compound & space group & theory & result \\
\hline
MnHf2TaN5 & Cmcm, #63 & r²SCAN & V/N 12.1 A^3/atom \\
Pa2ZnSi2(211) surface & P4/mbm, #127 & r²SCAN & electron work function 3.64 eV \\
InAl3As4 & P-43m, #215 & AMSET (on r2SCAN's bands) & electron mobility in the cell 231.1 cm²/Vs; hole mobility in the cell 104.2 cm²/Vs \\
HfTaW2 & R3m & a learned potential, at 300 K with vibrations, on a structure that the potential relaxed and DFT didn't & volume at 300 K from a machine-learned potential including vibrational effects 18.35 A^3/atom \\